Calculated properties

B2FeRh5Sc2(100) slab [No. 127]; r2SCAN meta-GGA; surface energy per unit area 2.38 J m-2
Sb3Te6Y(10-17) slab [No. 160]; r2SCAN meta-GGA (remark: may be polar); surface energy per unit area 0.38 J m-2
BeGe2N4Zn(103) slab [No. 121]; r2SCAN meta-GGA; surface energy per unit area 2.28 J m-2
Ta4NiGa [P4/mcc], (001) surface, no spin; r2SCAN meta-GGA; surface energy per unit area 2.90 J m-2
CaCoN [P42/mmc], (001) surface; r2SCAN meta-GGA (remark: may be polar); surface energy per unit area 1.70 J m-2
L10-ordered IrMn(101) slab; r2SCAN meta-GGA; surface energy per unit area 2.39 J m-2
Fe6Ga6Y(101) slab [No. 71]; r2SCAN meta-GGA; surface energy per unit area 1.65 J m-2
CoAl2F9 [P-3m1], (10-10) surface; r2SCAN meta-GGA (remark: may be polar); surface energy per unit area 1.30 J m-2